Q: What does HSE06 give for D022 VNi3 [I4/mmm] (remark: not checked against measurements; this method has a lower state, which isn't used)?
A: The G/A (ballistic) across (001) is 0.563 ×10¹⁵ S/m², the G/A (ballistic) across (100) is 0.593 ×10¹⁵ S/m², the G/A (ballistic) across (110) is 0.637 ×10¹⁵ S/m², the G/A (ballistic) across (101) is 0.586 ×10¹⁵ S/m², the G/A (ballistic) across (111) is 0.629 ×10¹⁵ S/m² and the average Sharvin conductance per unit area over all plane orientations is 0.602 ×10¹⁵ S/m².

Q: What does r2SCAN + SOC give for Lu5Si3C [P63/mcm] (r2SCAN structure)?
A: The G/A (ballistic) across (0001) is 0.392 ×10¹⁵ S/m², the G/A (ballistic) across (10-10) is 0.189 ×10¹⁵ S/m², the G/A (ballistic) across (11-20) is 0.188 ×10¹⁵ S/m² and the G/A (ballistic) across (10-11) is 0.330 ×10¹⁵ S/m².

Task: estimate the LAK result for Mo [Im-3m] (remark: not checked against measurements).
Answer: G/A (ballistic) across (001) 1.20 ×10¹⁵ S/m², G/A (ballistic) across (110) 1.11 ×10¹⁵ S/m², G/A (ballistic) across (111) 1.16 ×10¹⁵ S/m² and average Sharvin conductance per unit area over all plane orientations 1.16 ×10¹⁵ S/m²

Task: estimate the PBEsol result for LaAuSn [P63mc] (r2SCAN-optimized geometry) (remark: its Fermi surface is small, so slight doping could change this greatly).
Answer: G/A (ballistic) across (0001) 0.0298 ×10¹⁵ S/m², G/A (ballistic) across (10-10) 0.0459 ×10¹⁵ S/m², G/A (ballistic) across (11-20) 0.0453 ×10¹⁵ S/m² and G/A (ballistic) across (10-11) 0.0432 ×10¹⁵ S/m²

Task: estimate the r2SCAN result for Zr3O [P6322] (r2SCAN-optimized geometry).
Answer: G/A (ballistic) across (0001) 0.506 ×10¹⁵ S/m², G/A (ballistic) across (10-10) 0.234 ×10¹⁵ S/m², G/A (ballistic) across (11-20) 0.236 ×10¹⁵ S/m² and G/A (ballistic) across (10-11) 0.414 ×10¹⁵ S/m²

Q: What does PBEsol give for MgAuGa [P-62m] (r2SCAN-optimized geometry)?
A: The G/A (ballistic) across (0001) is 0.541 ×10¹⁵ S/m², the G/A (ballistic) across (10-10) is 0.482 ×10¹⁵ S/m², the G/A (ballistic) across (11-20) is 0.484 ×10¹⁵ S/m² and the G/A (ballistic) across (10-11) is 0.567 ×10¹⁵ S/m².

Q: What does r2SCAN give for Ba2Cd3Bi4 [Cmce] (r2SCAN cell and atomic positions, with b > c > a) (remark: without dispersion, so weakly bound layers or chains may lie too far apart)?
A: The G/A (ballistic) across (111) is 0.243 ×10¹⁵ S/m².

Q: What does r2SCAN give for Nb4N5 [I4/m] (r2SCAN structure)?
A: The G/A (ballistic) across (001) is 0.759 ×10¹⁵ S/m², the G/A (ballistic) across (100) is 0.259 ×10¹⁵ S/m², the G/A (ballistic) across (110) is 0.273 ×10¹⁵ S/m², the G/A (ballistic) across (101) is 0.691 ×10¹⁵ S/m² and the G/A (ballistic) across (111) is 0.642 ×10¹⁵ S/m².

Q: What does HSE06 give for ZrPdSb [Pnma] (crystal structure from r2SCAN, cell edges b, a, c in order of increasing length)?
A: The G/A (ballistic) across (001) is 0.247 ×10¹⁵ S/m², the G/A (ballistic) across (100) is 0.301 ×10¹⁵ S/m², the G/A (ballistic) across (010) is 0.228 ×10¹⁵ S/m², the G/A (ballistic) across (110) is 0.248 ×10¹⁵ S/m², the G/A (ballistic) across (101) is 0.301 ×10¹⁵ S/m² and the G/A (ballistic) across (011) is 0.233 ×10¹⁵ S/m².

Q: What does LAK give for ZrMoGe [Pnma] (crystal structure from r2SCAN, cell edges b, a, c in order of increasing length)?
A: The G/A (ballistic) across (001) is 0.335 ×10¹⁵ S/m², the G/A (ballistic) across (100) is 0.366 ×10¹⁵ S/m², the G/A (ballistic) across (010) is 0.270 ×10¹⁵ S/m², the G/A (ballistic) across (110) is 0.285 ×10¹⁵ S/m², the G/A (ballistic) across (101) is 0.347 ×10¹⁵ S/m² and the G/A (ballistic) across (011) is 0.275 ×10¹⁵ S/m².

Task: estimate the RPBE result for D022 HfGa3 [I4/mmm] (remark: not checked against measurements).
Answer: G/A (ballistic) across (001) 0.453 ×10¹⁵ S/m², G/A (ballistic) across (100) 0.520 ×10¹⁵ S/m², G/A (ballistic) across (110) 0.475 ×10¹⁵ S/m², G/A (ballistic) across (101) 0.517 ×10¹⁵ S/m², G/A (ballistic) across (111) 0.478 ×10¹⁵ S/m² and average Sharvin conductance per unit area over all plane orientations 0.492 ×10¹⁵ S/m²

Task: estimate the r2SCAN result for ZrIr [Cmcm] (r2SCAN cell and atomic positions, with b > c > a).
Answer: G/A (ballistic) across (001) 0.357 ×10¹⁵ S/m², G/A (ballistic) across (100) 0.613 ×10¹⁵ S/m², G/A (ballistic) across (010) 0.210 ×10¹⁵ S/m², G/A (ballistic) across (110) 0.606 ×10¹⁵ S/m², G/A (ballistic) across (101) 0.552 ×10¹⁵ S/m² and G/A (ballistic) across (011) 0.351 ×10¹⁵ S/m²

Task: estimate the LAK result for TlCu2Te2 [I4/mmm] (r2SCAN structure).
Answer: G/A (ballistic) across (001) 0.113 ×10¹⁵ S/m², G/A (ballistic) across (100) 0.345 ×10¹⁵ S/m², G/A (ballistic) across (110) 0.359 ×10¹⁵ S/m², G/A (ballistic) across (101) 0.335 ×10¹⁵ S/m² and G/A (ballistic) across (111) 0.355 ×10¹⁵ S/m²

Task: estimate the r2SCAN result for YPdZn [P-62m] (r2SCAN-optimized geometry).
Answer: G/A (ballistic) across (0001) 0.655 ×10¹⁵ S/m², G/A (ballistic) across (10-10) 0.402 ×10¹⁵ S/m², G/A (ballistic) across (11-20) 0.395 ×10¹⁵ S/m² and G/A (ballistic) across (10-11) 0.636 ×10¹⁵ S/m²

Task: estimate the HSE06 result for CoIn3 [P42/mnm] (r2SCAN-optimized geometry).
Answer: G/A (ballistic) across (001) 0.175 ×10¹⁵ S/m², G/A (ballistic) across (100) 0.169 ×10¹⁵ S/m², G/A (ballistic) across (110) 0.162 ×10¹⁵ S/m², G/A (ballistic) across (101) 0.166 ×10¹⁵ S/m² and G/A (ballistic) across (111) 0.168 ×10¹⁵ S/m²

Q: What does r2SCAN + SOC give for CaAuIn2 [Cmcm] (r2SCAN cell and atomic positions, with b > c > a)?
A: The G/A (ballistic) across (001) is 0.333 ×10¹⁵ S/m², the G/A (ballistic) across (100) is 0.399 ×10¹⁵ S/m², the G/A (ballistic) across (010) is 0.308 ×10¹⁵ S/m², the G/A (ballistic) across (110) is 0.387 ×10¹⁵ S/m², the G/A (ballistic) across (101) is 0.391 ×10¹⁵ S/m² and the G/A (ballistic) across (011) is 0.337 ×10¹⁵ S/m².

Q: What does r2SCAN + SOC give for K3Hg11 [Immm] (r2SCAN-optimized geometry with lattice parameters a < b < c)?
A: The G/A (ballistic) across (111) is 0.249 ×10¹⁵ S/m².

Task: estimate the PBEsol result for LaCu2Ge2 [I4/mmm] (r2SCAN-optimized geometry).
Answer: G/A (ballistic) across (001) 0.518 ×10¹⁵ S/m², G/A (ballistic) across (100) 0.463 ×10¹⁵ S/m², G/A (ballistic) across (110) 0.445 ×10¹⁵ S/m², G/A (ballistic) across (101) 0.480 ×10¹⁵ S/m² and G/A (ballistic) across (111) 0.458 ×10¹⁵ S/m²

Q: What does r2SCAN give for MgCu2-type Al2Ca (remark: not checked against measurements)?
A: The G/A (ballistic) across (001) is 0.650 ×10¹⁵ S/m², the G/A (ballistic) across (110) is 0.642 ×10¹⁵ S/m², the G/A (ballistic) across (111) is 0.599 ×10¹⁵ S/m² and the average Sharvin conductance per unit area over all plane orientations is 0.641 ×10¹⁵ S/m².

Task: estimate the r2SCAN result for Sc3Cu4Si4 [Immm] (r2SCAN-optimized geometry with lattice parameters a < b < c).
Answer: G/A (ballistic) across (111) 0.307 ×10¹⁵ S/m²

Task: estimate the PBEsol result for Chevrel-phase Mo3S4 (r2SCAN-optimized geometry).
Answer: G/A (ballistic) across (0001) 0.230 ×10¹⁵ S/m², G/A (ballistic) across (10-10) 0.217 ×10¹⁵ S/m², G/A (ballistic) across (11-20) 0.217 ×10¹⁵ S/m² and G/A (ballistic) across (10-11) 0.220 ×10¹⁵ S/m²

Task: estimate the PBEsol result for CuCo2S4 [Fd-3m] (r2SCAN-optimized geometry).
Answer: G/A (ballistic) across (001) 0.337 ×10¹⁵ S/m², G/A (ballistic) across (110) 0.363 ×10¹⁵ S/m² and G/A (ballistic) across (111) 0.370 ×10¹⁵ S/m²

Task: estimate the HSE06 result for Li7Pb2 [P-3m1] (r2SCAN-optimized geometry).
Answer: G/A (ballistic) across (0001) 0.216 ×10¹⁵ S/m², G/A (ballistic) across (10-10) 0.346 ×10¹⁵ S/m², G/A (ballistic) across (11-20) 0.342 ×10¹⁵ S/m² and G/A (ballistic) across (10-11) 0.328 ×10¹⁵ S/m²

Q: What does HSE06 give for LaMgRh [Pnma] (crystal structure from r2SCAN, cell edges b, a, c in order of increasing length)?
A: The G/A (ballistic) across (111) is 0.327 ×10¹⁵ S/m².